Simulation summary

cubic CdRh₂O₄ (Fd3̄m) was studied in HSE06, where its theoretical minimum direct energy gap equals 2.75 eV and its theoretical band-gap energy (incl. SOC) equals 2.75 eV.